Simulation summary

Task: estimate the LAK on r2SCAN geometries result for a Zn atom (bonded to 4 O at 1.88 to 2.11 Å) in amorphous indium-zinc oxide (1:5 In:Zn) (quenched sample no. 3, free of defects) (remark: such values missed their lab check; a learned potential made the glass).
Answer: quadrupole coupling C_Q of ⁶⁷Zn -26.2 MHz

Q: What does HSE give for Ge(Al)–C(N) in w-aluminium nitride (charge +1, spin 1/2, about Cs symmetry, nucleus: Ge with 3 N at 1.88 to 1.89 Å and 1 C at 1.89 Å, part of the defect, 1.89 Å from the atom with the most spin) (remark: the isotropic part lacks core polarization)?
A: The principal ⁷³Ge hyperfine value (smallest in size) is 15.9 MHz, the principal ⁷³Ge hyperfine value (middle in size) is 16.1 MHz and the principal ⁷³Ge hyperfine value (largest in size) is 17.1 MHz.

Q: What does HSE give for Zr(Al)–N(O) in sapphire (aluminium oxide) (charge +1, spin 1/2, about C1 symmetry, nucleus: Zr with 5 O at 1.97 to 2.17 Å and 1 N at 2.18 Å, part of the defect, 2.18 Å from the atom with the most spin) (remark: the isotropic part lacks core polarization)?
A: The axial ⁹¹Zr hyperfine coupling b (A∥ = a + 2b) is -11.3 MHz.

Q: What does HSE give for Hg(In) in bixbyite indium sesquioxide (charge 0, spin 1/2, on the In site with 6 O at a mean 2.19 Å, about C2 symmetry, nucleus: Hg with 4 O at 2.13 to 2.25 Å, part of the defect, 2.13 Å from the atom with the most spin) (remark: the isotropic part lacks core polarization)?
A: The isotropic ¹⁹⁹Hg hyperfine coupling a is -2529 MHz and the axial ¹⁹⁹Hg hyperfine coupling b (A∥ = a + 2b) is -131 MHz.

Q: What does r2SCAN on r2SCAN+rVV10 geometries give for an In atom (in C2H6In; bonded to 2 C, and to 2 O of the surface) of the adsorbed product of the step InMe3 → InMe2* + Me* on TiO2(110) (rutile, clean surface) (adsorbate coverage of 0.87 per nm²) (remark: the product may have lower forms)?
A: The Bader charge of In (ground state) is 1.42 e, the Bader charge of In (with the core hole, counting its charge) is 1.83 e and the adsorbate's gain of Bader electrons with the core hole (which overstates the charge transfer) is 0.23.

Q: What does DD-r2SCAN give for La on Hf's site next to N on O's site in HfSiO4 (I41/amd) (in its lowest form at each charge) (remark: the pair may not be bound; not checked against measurements)?
A: The relaxation volume (charge -2, Fermi level at the valence band top) is 21.6 Å³, the relaxation volume (charge -2, Fermi level at the conduction band bottom) is 13.8 Å³, the slope of the formation energy with tensile biaxial strain in the (001) plane (charge -2, Fermi level at the valence band top) is -423 meV/%, the slope of the formation energy with tensile strain under uniaxial stress along [100] (charge -2, Fermi level at the valence band top, minimum over orientations) is -206 meV/% and the slope of the formation energy with tensile strain under uniaxial stress along [100] (charge -2, Fermi level at the valence band top, maximum over orientations) is -195 meV/%.

Q: What does GGA-PBEsol give for the band of the symmetric Ge-H stretch of GeH3 bonded to Si (2 modes per cell) at the reacting site after the step Ge2H6(g) → GeH3* + GeH3* (at an adatom and the nearest rest atom (bare Si and bare Si)) on clean adatom-bearing Si(111)-2×2 (lateral cell size 1.5 nm²) (remark: not checked against measurements; the product may have lower forms)?
A: The infrared intensity (per cell, field normal to the surface) is 71 km/mol.

Q: What does r²SCAN give for a silicon dangling bond back-bonded to three silicon atoms near the interface of Al2O3 with Si(001) (0.5 Å into the Si from interface 2, the lower (001) face of Si against Al2O3, total charge 0, reaction: among the atoms of Si• + HCl, a step that breaks O-H) (remark: one path at one site in one model; the start was held apart, and is no minimum; the start differs between HSE06 and r2SCAN; not checked against measurements)?
A: The energy of the initial state relative to the neutral dangling bond alone and HCl in the gas is 0.09 eV.

Task: estimate the PBEsol ΔSCF on r2SCAN+rVV10 geometries result for a V atom (in Cl2H2O2V; bonded to 2 O and 2 Cl, and to O of the surface) of the adsorbed product of the step O-VOCl2* + H2O → O-VCl2(OH)2* (earlier: VOCl3 binds at O-H and loses Cl as HCl) on α-cristobalite SiO2(101) slab with single (Q3) silanols at a coverage of 4.9 nm⁻² (adsorbate coverage of 0.61 per nm²) (remark: its lab check passed, but had no case like this; its calibration, in a metal, may not carry over; the product may have lower forms; less sure, as electrons probably drifted into a level that the hole pulls down; less sure for a transition metal in a compound).
Answer: core-level V 2p3/2 binding energy (from the vacuum level of the adsorbate-free surface, calibrated to one measured line) 523.36 eV

Task: estimate the ωB97M-V//r2SCAN+rVV10 result for the reaction Al* + 3 F* + 2 C2H6(g) → Al vacancy + AlF(C2H5)2(g) + 2 HF(g) at a top Al atom (originally bonded to 6 F) on α-AlF3(01-12) at its sixfold site (1.92 nm² cell) (remark: r2SCAN+rVV10 missed its lab check on which materials etch).
Answer: overall reaction energy per atom removed 9.40 eV

Q: What does PBEsol on HSE06 geometries give for Cu(i)–Zr(Hf) in monoclinic hafnium dioxide (charge +2, spin 1/2, about C1 symmetry, nucleus: Hf with 7 O at 2.04 to 2.23 Å and 1 Cu at 2.55 Å, 2.55 Å from the atom with the most spin, the higher in isotropic coupling's size of 2 such)?
A: The net spin on the atom (in its Voronoi cell) is -0.005 electrons.

Task: estimate the rev-vdW-DF2 result for surface Al–N(CH3)2 bond scission, Al(N(CH3)2)3Cl* → Al(N(CH3)2)2Cl* + N(CH3)2*, on the Al-terminated (110) surface of D023 ZrAl3.
Answer: Al-N distance in the transition state (breaking bond) 2.74 Å, magnitude of the transition state's imaginary frequency (rigid slab) 85 cm-1, net Bader charge on the adsorbate in the transition state -1.64 e and zero-point correction to the forward barrier -0.05 eV

Task: estimate the G0W0@ωB97X-D3(BJ)//ωB97X-D3(BJ) result for gaseous BBr3(thf) (name: tribromo(tetrahydrofuran)boron).
Answer: binding energy of occupied level 13 (counted from the highest, with levels of like energy grouped) 16.0 eV, binding energy of occupied level 14 (counted from the highest, with levels of like energy grouped) 16.4 eV, binding energy of occupied level 15 (counted from the highest, with levels of like energy grouped) 16.8 eV, binding energy of occupied level 16 (counted from the highest, with levels of like energy grouped) 18.6 eV and binding energy of occupied level 17 (counted from the highest, with levels of like energy grouped) 19.4 eV

Q: What does LAK on r2SCAN geometries give for an O atom (bonded to 3 Ga at 1.86 to 1.93 Å) in amorphous Ga2O3 (defect-free, quenched sample 8) (remark: such values missed their lab check; a learned potential made the glass)?
A: The quadrupole coupling C_Q of ¹⁷O is 5.68 MHz.

Q: What does RPBE on r2SCAN geometries give for W hopping between interstitial positions in Mo3Si (trimolybdenum silicide) (Pm-3n) (remark: not checked against measurements)?
A: The migration barrier (in all three dimensions) is 1.55 eV, the solution energy at the highest saddle (against bulk W) is 8.68 eV, the energy of the true interstitial above the lowest form, where it takes a host atom's site is 0.87 eV and the migration barrier as a true interstitial, never resting on a host atom's site is 1.02 eV.

Task: estimate the optB86b-vdW on r2SCAN geometries result for Mo diffusion by exchange with a vacancy in RuSi (ruthenium monosilicide) (Pm-3m) (substituting for Si, as a complex with a vacant Si site) (remark: not checked against measurements).
Answer: solute-vacancy binding energy (positive if they attract) 0.24 eV